Crystal; Symmetry; Case; Functional; Remark; Result
La8W2Te4SeS; C2/m; -; GGA-PBEsol; -; "electronic density of states near the Fermi level (within about 0.4 eV) 0.819 states/eV per atom; Hill-averaged shear modulus GH 27.85 GPa; VRH Young's modulus 72.08 GPa; VRH Poisson's ratio 0.294; vL (polycrystal) 3.635 km/s; shear sound speed (polycrystalline) 1.962 km/s"
CuMoO4; C2/c; -; rVV10; -; "electronic density of states near the Fermi level (within about 0.4 eV) 0.379 states/eV per atom; spin polarization near EF -32.87 %; Hill-averaged shear modulus GH 21.64 GPa; VRH Young's modulus 58.41 GPa; max. atomic spin moment ms 0.556 μ_B; VRH Poisson's ratio 0.350"
Al₁₂AuPtSr₂; #139; -; r²SCAN+SOC; -; electronic density of states near the Fermi level (within about 0.4 eV) 0.231 states/eV per atom
HfO₁₀VZr₃; #160; -; GGA-PBEsol; -; "electronic density of states near the Fermi level (within about 0.4 eV) 0.153 states/eV per atom; spin polarization near EF 99.98 %; max. atomic spin moment ms 1.061 μ_B"
Co₆Si₄Ti; #187; pressurized to 8 GPa; MS2; -; electronic density of states near the Fermi level (within about 0.4 eV) 0.642 states/eV per atom
SSe₉Sn₃W₂; #156; -; rev-vdW-DF2; -; electronic density of states near the Fermi level (within about 0.4 eV) 0.317 states/eV per atom
Fe₂Te₃Tl; #63; -; r²SCAN; -; "electronic density of states near the Fermi level (within about 0.4 eV) 0.519 states/eV per atom; spin polarization near EF 18.63 %; max. atomic spin moment ms 2.722 μ_B"
CeIn₂; #65; -; GAM; -; "electronic density of states near the Fermi level (within about 0.4 eV) 2.674 states/eV per atom; max. atomic spin moment ms 1.279 μ_B"
TaW2Mo3Co7; R3m; -; v2-sregTM; -; "electronic density of states near the Fermi level (within about 0.4 eV) 1.186 states/eV per atom; spin polarization near EF -10.93 %; max. atomic spin moment ms 1.347 μ_B"
C₂Hf₃Sn; #194; -; BEEF-vdW; -; electronic density of states near the Fermi level (within about 0.4 eV) 0.256 states/eV per atom
Mo3PtS7Te; Pm; -; optPBE-vdW; -; electronic density of states near the Fermi level (within about 0.4 eV) 0.167 states/eV per atom
CdCsErTe₃; #63; -; BEEF-vdW; -; "electronic density of states near the Fermi level (within about 0.4 eV) 0.799 states/eV per atom; spin polarization near EF -73.48 %; max. atomic spin moment ms 2.557 μ_B"
C3Te2; Cmce; at 4 GPa; DFT-LDA; -; electronic density of states near the Fermi level (within about 0.4 eV) 0.425 states/eV per atom
NpNi2Si2; I4/mmm; +0.75% biaxial strain in the (110) plane; GGA-PBEsol; doubtful: the average over energy may be far from the value at the Fermi level itself, and can even change the other way; electronic density of states near the Fermi level (within about 0.4 eV) 1.672 states/eV per atom
MoPt₂Te₈V; #3; -; r²SCAN+rVV10; doubtful; "electronic density of states near the Fermi level (within about 0.4 eV) 0.332 states/eV per atom; spin polarization near EF -6.21 %; max. atomic spin moment ms 1.759 μ_B"
AsSb; #51; Pmma ordered phase, 33% dissimilar pairs; r²SCAN+D3(BJ); doubtful; electronic density of states near the Fermi level (within about 0.4 eV) 0.177 states/eV per atom
Co₆Ge₆Ti; #191; -2.25% strain along the [0001] axis, no transverse cell relaxation; r²SCAN; -; "electronic density of states near the Fermi level (within about 0.4 eV) 0.580 states/eV per atom; strain energy Es 9.080 meV per atom; stress along the uniaxial loading direction (positive for tension) -10.54 GPa"
ZrCo2Ge3; I4/mmm; -3% biaxial strain in the (001) plane; vdW-DF-cx; -; electronic density of states near the Fermi level (within about 0.4 eV) 0.685 states/eV per atom
Ge₃Hf₅; #193; -; GGA-PBEsol; -; electronic density of states near the Fermi level (within about 0.4 eV) 0.491 states/eV per atom
C₃Cu₂S₃; #2; pressurized to 12 GPa; r²SCAN; -; electronic density of states near the Fermi level (within about 0.4 eV) 0.273 states/eV per atom
Sr2Mg2ZnCu3Si4; Cm; -; PBEsol+D3; -; electronic density of states near the Fermi level (within about 0.4 eV) 0.395 states/eV per atom
Hf2Zr2Pt3Au; Pmm2; -; r²SCAN; -; "electronic density of states near the Fermi level (within about 0.4 eV) 0.805 states/eV per atom; energy relative to the I4mm ordering -10.73 meV per atom"
Co₂Nb; #194; ε_biax = -0.8% in the (0001) plane; HISS; doubtful: the run may have ended in a false, metastable or unconverged electronic or spin state; "electronic density of states near the Fermi level (within about 0.4 eV) 0.371 states/eV per atom; spin polarization near EF 18.20 %; max. atomic spin moment ms 2.048 μ_B"
Bi₈PtRh₂Zn; #139; -; GGA-PBEsol; -; "electronic density of states near the Fermi level (within about 0.4 eV) 0.365 states/eV per atom; Hill-averaged shear modulus GH 25.64 GPa; VRH Young's modulus 69.92 GPa; single-crystal elastic constant C11 143.1 GPa; single-crystal elastic constant C12 59.43 GPa; single-crystal elastic constant C13 55.81 GPa"